First-principles data

* alpha-zinc orthovanadate, Zn-site Au (Au_Zn) (site 2 of 2), 1 in 6: DFT-PBEsol total magnetic moment per cell 1 Bohr magnetons, maximum atom-resolved spin moment 0.442 Bohr magnetons
* AlOCl, neutral Al vacancy in a sheet, 24-atom cell: DFT (LDA) (remark: doubtful) total magnetic moment per cell 2.987 Bohr magnetons